Compound, Symmetry, Theory, Harmonic average of the effective mass of holes over crystal directions [m_0]
Al2Ga2O8Sn, C2/m, mBJ, 3.247